According to r²SCAN, PdAu6Al in No. 139 has an elastic constant C33 of 175.0 GPa, an elastic constant C44 of 34.02 GPa, a Poisson's ratio (Hill average) of 0.410, a longitudinal speed of sound in a polycrystal of 3.460 km/s, a transverse speed of sound in a polycrystal of 1.353 km/s and an elastic Debye temperature of 178.5 K. According to HSE06, BaSrNi2Zn2Ge4 in No. 21 (at p = 4 GPa) has a calculated band gap of 0.00 eV. At the PBEsol level, LaTlSeTe in No. 187 shows an elastic constant C13 of 26.66 GPa, an elastic constant C33 of 57.07 GPa, an elastic constant C44 of 20.83 GPa, a Poisson's ratio (Hill average) of 0.293, a longitudinal speed of sound in a polycrystal of 2.951 km/s and a transverse speed of sound in a polycrystal of 1.597 km/s. At the r²SCAN level, CaSbO3 in No. 12 shows a mean electron effective mass of 0.43 electron masses. According to MACE-MPA-0 (machine-learned potential), Ta3Ni4 in No. 139 (+2% [100] uniaxial strain, lateral dimensions fixed) has an energy relative to the unstrained cell of 3.718 meV/atom and a uniaxial stress, positive in tension of 4.192 GPa. According to SevenNet-l3i5 (machine-learned potential), LaNi2In in No. 51 has a formation energy of -0.44 eV per atom. According to HSEsol, NbPt in No. 221 has a volume of 16.4 Å³ per atom. At the HSE06 level, KNi2Te2 in I4/mmm (remark: doubtful: it relaxed to a cell whose proportions differ from the given one's by over 8%) shows a formation energy of -0.42 eV per atom. At the PBEsol level, LuY2Fe9 in No. 166 shows a volume of 14.0 Å³ per atom. According to LDA, C24H15BiF6O8S8 in No. 2 has a formation energy of -0.52 eV per atom. According to OFR2, Sc8ZrP6 in No. 148 (at p = 1.5 GPa) has a volume of 19.9 Å³ per atom. In the lab, CuS (hexagonal, P63/mmc) shows a formation enthalpy of -53 kJ/mol. At the PBEsol level, CuS in C2/m shows a formation energy of -0.17 eV per atom. At the PBEsol+DMFT level, Co5Ge in No. 65 shows a largest lasting moment of a d shell in the paramagnet of 0.567 μB, a largest instantaneous moment of a d shell of 1.538 μB and a mass enhancement of the quasiparticles of 1.905. At the LDA level, SiN2 in No. 205 ((001) biaxial strain, ε = +2.4%) (remark: doubtful) shows a hole mass (harmonic mean over directions) of 0.718 m_e. According to rev-vdW-DF2, C2H2BClF3N in No. 2 (remark: doubtful) has a hole mass (harmonic mean over directions) of 4.598 m_e. According to PBEsol, SrMg2Zn6 in No. 71 has a formation energy of -0.08 eV per atom.